formula & space group & system & method & remark & result \\
\hline
an O vacancy with added H near the interface of Al2O3 on As-terminated In0.5Ga0.5As(001) & - & 1.0 Å into the amorphous Al2O3 from interface 1, the upper As-terminated (001) face of In0.5Ga0.5As against Al2O3 & HSE06 & one site in one model & total spin magnetic moment (q = +1) 0.00 Bohr magnetons; length of the shortest bond formed by the H atom, with Al, charge state +1 1.733 Å; IAO partial charge on H (charge state +1) -0.23 e \\
gaseous Ru(vtms)(CO)3 & - & name: tricarbonyl(vinyltrimethylsilane)ruthenium & ωB97M-V//ωB97X-D3(BJ) & - & energy change on structural relaxation of the cation after vertical ionization -0.86 eV; energy change of the anion on optimisation from the neutral geometry to a rearranged minimum -1.26 eV \\
α-cristobalite SiO2(101) with 4.9 F per nm², after adding 4.9 HF per nm² & - & recoil ejection of H from the surface, kick along the outward normal to the H atom and not to its ligands, which has 1 H-F bond to the surface or its ligands and lies 1.16 Å below the highest atom, 1.63 nm² cell at 0 K, one trajectory after a recoil of 7.445 eV & r2SCAN molecular dynamics & - & polar angle of the outgoing velocity as the H comes free 72 deg; in-plane kinetic energy of H on leaving the surface 0.55 eV; instantaneous kinetic energy of the substrate atoms as the H breaks clear 0.34 eV; greatest atomic displacement in the substrate at the instant the recoiling H escapes 0.45 Å \\
ordered Hf0.5Zr0.5O2 & Pc & F(O)-La(Hf) pair, polar orthorhombic phase, Hf and Zr in alternate (001) planes, charge +1, spin 1/2, on the O site with 1 Hf and 2 Zr at a mean 2.11 Å, about C1 symmetry, nucleus: F with 2 Zr at 2.12 to 2.21 Å and 1 La at 2.45 Å, part of the defect, 3.41 Å from the atom with the most spin & r2SCAN on HSE06 geometries & a lower, rearranged state exists & site spin magnetisation (Voronoi-cell integration) 0.000 electrons \\